Simulation summary

Task: estimate the PET-OMat-S (machine-learned potential) result for ordered Cd0.8Zn0.2S0.8Te0.2 (space group Imm2).
Answer: bulk modulus 51 GPa

Q: What does DFT (r2SCAN) give for Ba4SnPbBi5 (space group Pm)?
A: The bulk modulus is 32 GPa.

Task: estimate the SevenNet-0 (machine-learned potential) result for Ti2TaSb (space group P4/mmm).
Answer: bulk modulus 124 GPa

Q: What does MACE-MPA-0 (machine-learned potential) give for Ca2Au3Al4Si2 (space group Cmmm)?
A: The bulk modulus is 80 GPa.

Q: What does DFT-PBEsol give for CaLa2CBi (space group P4/mmm)?
A: The bulk modulus is 61 GPa.

Q: What does hybrid DFT (HSE06) give for HfZrPtAu (space group P4mm)?
A: The bulk modulus is 153 GPa.

Q: What does DFT-PBEsol give for PdZnIn4 (space group P4/mmm)?
A: The bulk modulus is 65 GPa.

Task: estimate the DFT (r2SCAN) result for Ca2IrRhGa (space group C2).
Answer: bulk modulus 93 GPa

Q: What does DFT-PBEsol give for LaSc5Rh4 (space group P4/mmm)?
A: The bulk modulus is 97 GPa.

Task: estimate the DFT-PBEsol result for NaLiRaSnSe4 (space group I-4).
Answer: bulk modulus 31 GPa

Task: estimate the PET-OMAD-S (machine-learned potential) result for GeSi7C7Sn (space group R3m).
Answer: bulk modulus 169 GPa

Q: What does hybrid DFT (HSE06) give for Sc2CoRh3Sn2 (space group Fmmm)?
A: The bulk modulus is 165 GPa.

Task: estimate the MACE-MPA-0 (machine-learned potential) result for CaAu2Al (space group R-3m).
Answer: bulk modulus 58 GPa

Q: What does MACE-MPA-0 (machine-learned potential) give for Ti2TaNb3Mo10 (space group Pmmm)?
A: The bulk modulus is 243 GPa.

Q: What does PET-OMat-S (machine-learned potential) give for Ti2Nb2GaC3 (space group P63/mmc)?
A: The bulk modulus is 183 GPa.

Task: estimate the rVV10 result for AlPS4 (space group C2/m).
Answer: bulk modulus 33 GPa

Task: estimate the Stillinger-Weber (force field) result for Hg3TeSe2 (space group Pm).
Answer: bulk modulus 48 GPa

Task: estimate the MACE-MPA-0 (machine-learned potential) result for RhCo3 (space group P63/mmc).
Answer: bulk modulus 201 GPa

Q: What does DFT-PBEsol give for GaAl2C (space group P63/mmc)?
A: The bulk modulus is 110 GPa.

Q: What does SevenNet-l3i5+D3(BJ) (machine-learned potential) give for BaSe2O5 (space group C2/c)?
A: The bulk modulus is 25 GPa.

Task: estimate the r2SCAN+rVV10 result for ordered MoS0.5Te0.25Se1.25 (space group Pm).
Answer: bulk modulus 50 GPa

Task: estimate the DFT-PBEsol result for CaMg2PBi (space group P3m1).
Answer: bulk modulus 47 GPa

Q: What does DFT (r2SCAN) give for In3Al2Ga2P2As5 (space group Cm)?
A: The bulk modulus is 69 GPa.

Task: estimate the SevenNet-0 (machine-learned potential) result for CaRu2S6 (space group P-31m).
Answer: bulk modulus 84 GPa

Q: What does DFT (r2SCAN) give for Ta3NbW8 (space group Cm)?
A: The bulk modulus is 276 GPa.

Task: estimate the DFT-PBEsol result for Bi5Sb7 (space group Cm).
Answer: bulk modulus 41 GPa

Task: estimate the DFT-PBEsol result for Ni2AgSi (space group P4/mmm).
Answer: bulk modulus 176 GPa

Q: What does PET-OMat-S (machine-learned potential) give for MoInO4 (space group Cmmm)?
A: The bulk modulus is 176 GPa.

Task: estimate the DFT-PBEsol result for Hf2TiGe2 (space group P4/mbm).
Answer: bulk modulus 145 GPa

Q: What does DFT (r2SCAN) give for Mg5PdIn2 (space group I4/mmm)?
A: The bulk modulus is 59 GPa.

Q: What does MACE-MPA-0 (machine-learned potential) give for Mg3Ag2Ga9 (space group C2/m)?
A: The bulk modulus is 51 GPa.

Task: estimate the N12 result for CdHg2SSe2 (space group Cmc21).
Answer: bulk modulus 49 GPa